Calculated properties

Q: What does rev-vdW-DF2 give for CH$_2$CHC on the Ni/Si-terminated (111) surface of NiSi?
A: The shortest interfacial C–Si bond, adsorbate C to surface Si is 1.86 Å, the shortest interfacial C–Ni bond, adsorbate C to surface Ni is 2.12 Å, the intra-adsorbate C–C bond length is 1.53 Å and the internal C-H bond length of the adsorbate is 1.10 Å.

Q: What does rev-vdW-DF2 give for CH$_3$CN on Si-terminated CoSi$_2$(111)?
A: The shortest interfacial C–Si bond, adsorbate C to surface Si is 1.98 Å, the shortest interfacial C–Co bond, adsorbate C to surface Co is 2.12 Å, the shortest interfacial N–Si bond, adsorbate N to surface Si is 1.74 Å, the shortest interfacial N–Co bond, adsorbate N to surface Co is 2.03 Å, the internal C-H bond length of the adsorbate is 1.10 Å and the intra-adsorbate C–C bond length is 1.51 Å.